DFT results

formula, symmetry, system, method, remark, smallest-magnitude principal value of the ¹⁹F hyperfine tensor [MHz], ¹⁹F principal hyperfine coupling constant (intermediate in magnitude) [MHz], ¹⁹F principal hyperfine coupling constant (largest in magnitude) [MHz], core-polarization contribution to the isotropic ¹⁹F hyperfine constant [MHz]
wurtzite GaN, P63mc, "Mn on Ga's site next to interstitial F, charge +1, spin 1, about Cs symmetry, nucleus: F with 1 Mn at 1.85 Å and 2 Ga at 2.03 Å, part of the defect, 1.85 Å from the atom with the most spin", HSE06, may be spin-contaminated; in a test radical the isotropic part was over 25% off the all-electron value, 3.64, 27.1, 30.2, 16.5